Simulation summary

## cubic ordered Ga₀.₈₇₅Al₀.₁₂₅P (F4̄3m, No. 216), evaluated at temperature T = 300 K
r2SCAN results
phonon frequency below which 50% of the heat is carried: 54 1/cm
phonon frequency below which 90% of the heat is carried: 100 1/cm

## orthorhombic BaIn₂O₄ (Pnma, No. 62), evaluated at temperature T = 600 K
r2SCAN results
percentage ratio of third-order to harmonic forces under classical thermal sampling: 24
percent of heat-carrying phonon scattering due to four-phonon processes: 7
percentage contribution of tunneling to thermal conductivity: 18

## Ba3La4O9 (R3)
r2SCAN results
highest longitudinal piezoelectric constant e: 0.97 C/m2
piezoelectric coefficient d33 maximized over crystal orientation: 8.0 pC/N
largest shear piezoelectric modulus d: 11.0 pC/N
absolute hydrostatic piezoelectric constant dh: 3.5 pC/N
maximum longitudinal piezoelectric voltage coefficient: 25.0 mV m/N
maximum piezoelectric coupling k² for the thickness mode: 1.9 %

## tetragonal MnAlSi (I4mm, No. 107), electrons
r2SCAN with spin–orbit coupling results
remark: The undoped crystal's own electrons and holes change the coefficient by 10 μV/K or more up to 10¹⁸ per cm³ at 600 K and up to 10¹⁹ at 900 K, and the second set's often at heavier doping and lower temperature too. Those values hang on the gap, and on giving electrons and holes the same relaxation time. HSE06 gives these bands a gap of 2.00 eV
maximum power factor divided by relaxation time at 300 K: 38 ×10¹⁰ W/(m K² s)
maximum power factor divided by relaxation time at 600 K: 78 ×10¹⁰ W/(m K² s)
maximum power factor divided by relaxation time at 900 K: 100 ×10¹⁰ W/(m K² s)